Simulation summary

A neutral I vacancy (next to 1 I and 3 Sr) in SrI4 (P-1) (30-atom cell, I-rich) was studied in r2SCAN+D4 (remark: doubtful: it includes the strain energy of another functional's geometry), where its E$_{form}$ equals 1.98 eV.

Within DFT-PBEsol, the (11-20) surface of CrIr (P-6m2) (6.6 Å film) is found to have a specific surface energy of 3.52 J m-2.

Within r2SCAN+rVV10, a (001) slab of barium nickel germanide (BaNiGe) (Cmce) (15.4-Å-thick slab) is found to have a specific surface energy of 1.26 J m-2.

Within DFT-r2SCAN, a substitutional iodine impurity at the chlorine site ($\mathrm{I_{Cl}}$) (10-fold site) in ordered Ba$_{0.5}$Sr$_{0.5}$Cl$_2$ (R$\bar{3}$m) (substitution level 1/16) is found to have a lattice parameter a of 5.153 Å, an average nearest-neighbor distance at the 10-coordinate dopant site of 3.511 Å and a change in average atomic volume of 3.406 %.

A nanosheet of MoVS$_3$Se (Cm) (2-layer) was studied in rVV10, where its DOS within ~0.2 eV of E$_F$ equals 0.608 states/eV per atom.

Mg2MnPd3 (P-3m1) was studied in DFT-HSE06 (remark: not the ground state), where its DOS within ~0.4 eV of E$_F$ equals 0.339 states/eV per atom, its spin polarisation in the vicinity of the Fermi level equals -10.81 % and its maximum atom-resolved spin moment equals 4.451 Bohr magnetons.

Within DFT-PBEsol, a substitutional magnesium impurity at the niobium site ($\mathrm{Mg_{Nb}}$) (5-fold site) in tetragonal Nb$_4$N$_3$ (x_Mg = 5%) is found to have a DOS within ~0.4 eV of E$_F$ of 0.408 states/eV per atom.

Within vdW-DF-C09, a substitutional boron impurity at the tellurium site ($\mathrm{B_{Te}}$) in zirconium telluride (Zr$_5$Te$_4$) (I4/m) (substitution level 1/12) (remark: doubtful: it includes the strain energy of another functional's geometry) is found to have a ΔE$_{sub}$ of 2.92 eV.